Simulation summary

We ran HSE on Zn migration by the interstitial mechanism in cubic Sc2O3 in Ia-3 (path: the lowest for long-range travel, charge +2) (remark: not checked against measurements) and found that its diffusion energy barrier is 0.79 eV, its volume of migration, defined as +∂E_m/∂p is 5.3 Å^3, its rate of change of the diffusion barrier with equibiaxial tensile strain in the (001) plane, lowest value over orientations is -100 meV/%, its biaxial strain sensitivity of the activation energy for migration, (001) plane, tension positive, signed maximum over orientations is -40 meV/%, its lowest (signed) strain coefficient of the migration energy among orientations, under uniaxial tension along [110] is -85 meV/% and its upper limit over orientations of the slope of hopping barrier versus tensile strain, uniaxial loading along [110] is 42 meV/%.
When Pd migration by the vacancy mechanism in V2N in P-31m (on V's site, paired with a vacancy of V) is calculated with r²SCAN (remark: not checked against measurements; activation energies built on it missed their lab check), the 3D migration barrier is 2.73 eV and the energy of the highest solute–vacancy exchange transition state above the lowest-energy solute–vacancy pair is 0.90 eV.
We ran r²SCAN on vacancy-assisted In migration in tetragonal Nb-Al compound NbAl3 in I4/mmm (on the Al sublattice, in a pair with one Al vacancy) (remark: not checked against measurements; activation energies built on it missed their lab check) and found that its migration energy in the (001) plane is 1.04 eV, its upper bound on the migration barrier for three-dimensional diffusion is 1.55 eV and its energy of the highest solute–vacancy exchange transition state above the lowest-energy solute–vacancy pair is 0.93 eV.
We ran r²SCAN on diffusion of interstitial Pd in cubic WN (tungsten nitride) in Pm-3m (remark: not checked against measurements) and found that its 3D migration barrier is 3.84 eV, its solution energy at the highest saddle point, relative to bulk Pd is 7.81 eV, its energy of the true interstitial relative to the lowest-energy configuration, in which it occupies a host site is 0.24 eV and its diffusion barrier between interstitial sites, excluding paths that rest on a host atom's site is 3.59 eV.
We ran PBEsol on r2SCAN geometries on diffusion of interstitial Na in hexagonal Ta5N6 (tantalum nitride) in P63/mcm (remark: not checked against measurements; a lower path may be missing; may be a little too low, as the path may rely on the cell's periodic images) and found that its migration energy in the (001) plane is 5.31 eV, its upper bound on the migration barrier for three-dimensional diffusion is 8.67 eV and its solution energy at the highest saddle point, relative to bulk Na is 5.83 eV.
We ran r²SCAN on diffusion of interstitial Fe in orthorhombic RhSi (rhodium silicide) in Pnma (cell setting with b < a < c) (remark: not checked against measurements) and found that its migration energy along [010] is 1.34 eV, its migration energy in the (100) plane is 1.55 eV, its 3D migration barrier is 1.92 eV and its solution energy at the highest saddle point, relative to bulk Fe is 3.60 eV.
When vacancy-assisted Y migration in cubic Ru-Al compound RuAl in Pm-3m (on the Ru sublattice, in a pair with one Ru vacancy) is calculated with optB86b-vdW on r2SCAN geometries (remark: not checked against measurements; an upper bound; activation energies built on it missed their lab check), the 3D migration barrier is 2.06 eV and the energy of the highest solute–vacancy exchange transition state above the lowest-energy solute–vacancy pair is 1.12 eV.
We ran r²SCAN on diffusion of interstitial Ga in cubic TaC (tantalum carbide) in Fm-3m (remark: not checked against measurements) and found that its 3D migration barrier is 2.51 eV, its solution energy at the highest saddle point, relative to bulk Ga is 11.51 eV, its energy of the true interstitial relative to the lowest-energy configuration, in which it occupies a host site is 0.24 eV and its diffusion barrier between interstitial sites, excluding paths that rest on a host atom's site is 2.27 eV.
We ran PBEsol on r2SCAN geometries on Ta migration by the vacancy mechanism in ScAl in Pm-3m (on Al's site, paired with a vacancy of Al) (remark: not checked against measurements; the whole cell distorts, so it may depend on the cell's size; an upper bound; activation energies built on it missed their lab check) and found that its 3D migration barrier is 2.73 eV and its energy of the highest solute–vacancy exchange transition state above the lowest-energy solute–vacancy pair is 2.20 eV.
When diffusion of interstitial Nb in tetragonal TiAlN2 (titanium aluminum nitride) in I41/amd (ordered phase of the alloy) is calculated with RPBE on r2SCAN geometries (remark: not checked against measurements; a lower path may be missing), the 3D migration barrier is 2.98 eV and the solution energy at the highest saddle point, relative to bulk Nb is 11.06 eV.
When diffusion of interstitial Re in orthorhombic IrSi (iridium silicide) in Pnma (cell setting with b < a < c) is calculated with optB86b-vdW on r2SCAN geometries (remark: not checked against measurements), the migration energy along [010] is 2.19 eV, the 3D migration barrier is 2.47 eV and the solution energy at the highest saddle point, relative to bulk Re is 4.96 eV.
We ran RPBE on r2SCAN geometries on Cr migration by the interstitial mechanism in TiB2 in P6/mmm (remark: not checked against measurements) and found that its migration energy in the (001) plane is 0.57 eV and its 3D migration barrier is 2.00 eV.
We ran GGA-PBEsol on diffusion of the pair of substitutional Si and a vacancy on Cu sites along the Σ5 (310)[001] symmetric tilt grain boundary in θ-CuAl2 (remark: not checked against measurements; the defect's lowest form includes an antisite, and might come apart; a path might leave an antisite behind; a lower path may exist) and found that its migration barrier along [001] is 1.16 eV, its migration barrier along [1-30] is 2.39 eV, its minimum migration barrier over directions, relative to the bulk value is 0.13 eV and its migration barrier in the easiest direction minus the bulk's, plus the segregation energy is -0.24 eV.
When diffusion of the interstitial C along the coincidence interface of Si-terminated CoSi2(111) with Si-terminated 3C-SiC(111) (coincidence-site match of 9:13 surface cells, θ = 13.9°, SiC strain 1.5%, 1.5%) is calculated with RPBE (remark: the same calculation in r2SCAN missed its lab check; an idealized interface), the migration barrier along [-101] is 2.81 eV and the migration barrier along [1-21] is 2.81 eV.
We ran PBEsol on r2SCAN geometries on Fe migration by the vacancy mechanism in Nb4N3 in I4/mmm (on Nb's site, paired with a vacancy of Nb) (remark: not checked against measurements; activation energies built on it missed their lab check) and found that its migration energy in the (001) plane is 3.16 eV, its upper bound on the migration barrier for three-dimensional diffusion is 3.19 eV and its energy of the highest solute–vacancy exchange transition state above the lowest-energy solute–vacancy pair is 1.18 eV.
We ran RPBE on r2SCAN geometries on vacancy-assisted K migration in cubic Mo-Al compound Mo3Al in Pm-3n (on the Mo sublattice, in a pair with one Mo vacancy) (remark: not checked against measurements; activation energies built on it missed their lab check) and found that its migration energy along [010] is 4.55 eV, its upper bound on the migration barrier for three-dimensional diffusion is 5.14 eV and its energy of the highest solute–vacancy exchange transition state above the lowest-energy solute–vacancy pair is 4.55 eV.
We ran r²SCAN on Re migration by the vacancy mechanism in θ-TaN in P-6m2 (path: the lowest for long-range travel within one plane, on Ta's site, paired with a vacancy of Ta) (remark: not checked against measurements) and found that its diffusion energy barrier is 3.71 eV.
We ran RPBE on diffusion of the interstitial O along the coincidence interface of tetragonal WSi2(110) with Ta-terminated WC-type TaN(0001) (coincidence-site match of 4:9 surface cells, θ = 0.2°, TaN strain 3.1%, 2.3%) (remark: the same calculation in r2SCAN missed its lab check; an idealized interface) and found that its migration barrier along [-111] is 2.29 eV, its in-plane hopping barrier perpendicular to [-111] is 2.29 eV, its minimum migration barrier over directions, relative to the bulk value is 1.41 eV and its migration barrier in the easiest direction minus the bulk's, plus the segregation energy is -2.52 eV.
We ran PBEsol on r2SCAN geometries on W migration by the vacancy mechanism in OsAl in Pm-3m (starting from W on Os's site and a vacancy of Os, whose lowest pair has W moved to Al's site) (remark: not checked against measurements; an upper bound; activation energies built on it missed their lab check) and found that its 3D migration barrier is 3.54 eV and its energy of the highest solute–vacancy exchange transition state above the lowest-energy solute–vacancy pair is 2.42 eV.
When a native Hf interstitial (Hf(i)) in tetragonal Al-Hf compound Al3Hf in I4/mmm (D0_22 structure) is calculated with GGA-PBEsol (remark: the same calculation in r2SCAN missed its lab check on diffusion in compounds; its lowest form is Hf on Al's site plus Al interstitial; a lower path may exist), the E_m in the basal plane is 1.57 eV, the E_a for diffusion in the a–b plane, formation energy included, stoichiometric material at 300 °C is 3.62 eV, the basal-plane migration barrier relative to the lowest metastable state on the path is 0.79 eV, the migration energy along the c axis is 2.65 eV, the activation energy for diffusion along c (formation + migration), stoichiometric crystal at 300 °C is 4.70 eV and the E_m (∥ c) from the lowest metastable minimum on the path is 2.55 eV.
We ran GGA-PBEsol on in-plane migration of the substitutional Co plus Al-site vacancy pair along the Σ3 (111)[1-10] symmetric tilt boundary of IrAl with the CsCl structure (remark: not checked against measurements; the defect probably lies lower away from the boundary) and found that its migration barrier along [1-10] is 0.94 eV and its migration barrier along [11-2] is 0.94 eV.
We ran GGA-PBEsol on diffusion of the interstitial F along the (112)[1-10] symmetric tilt grain boundary in C11b MoSi2 (remark: not checked against measurements; some host atoms leave their sites in the lowest form) and found that its migration barrier along [1-10] is 1.56 eV.
We ran r²SCAN on Cr migration by the interstitial mechanism in W in Pm-3n (remark: not checked against measurements; activation energies built on it missed their lab check) and found that its 3D migration barrier is 0.85 eV.
We ran RPBE on r2SCAN geometries on vacancy-assisted La migration in tetragonal IrO2 (iridium oxide) in P42/mnm (on the Ir sublattice, in a pair with one Ir vacancy) (remark: not checked against measurements; a structure wasn't relaxed in its final electronic state; activation energies built on it missed their lab check) and found that its migration energy along [001] is 4.20 eV, its upper bound on the migration barrier for three-dimensional diffusion is 4.24 eV and its energy of the highest solute–vacancy exchange transition state above the lowest-energy solute–vacancy pair is 2.17 eV.